orthorhombic AmZrO3 [No. 62] by HSE06 -> calculated VBM–CBM gap 1.46 eV
monoclinic CuCd(SeO3)2 [No. 14] by HSE06 -> calculated VBM–CBM gap 4.02 eV